Calculated properties

Hf3Co (space group I-42m) by DFT (r2SCAN) => theoretical density 13.14 g/cm3, formation energy with respect to competing phases 102 meV/atom, crystal binding energy relative to isolated atoms 6.06 eV/atom, DOS(EF) 1.08 per eV per atom
CoIBr (space group Cc) by DFT (r2SCAN) => theoretical density 4.29 g/cm3, crystal binding energy relative to isolated atoms 2.90 eV/atom
Hf5Sn2S12 (space group C2/m) by DFT (PBE) => theoretical density 4.33 g/cm3, formation energy with respect to competing phases 25 meV/atom, crystal binding energy relative to isolated atoms 5.27 eV/atom
Ir2Be (space group R-3m) by optB86b-vdW => theoretical density 17.33 g/cm3, formation energy with respect to competing phases 210 meV/atom, DOS(EF) 0.60 per eV per atom